Computed values

At the r2SCAN level, an extra La atom in densified amorphous SiO2 (charge +1, mean over cells' lowest sites) (remark: this method missed its lab check; the glass is a bond-switching model) shows a distance from La to its nearest atom of 2.14 Å.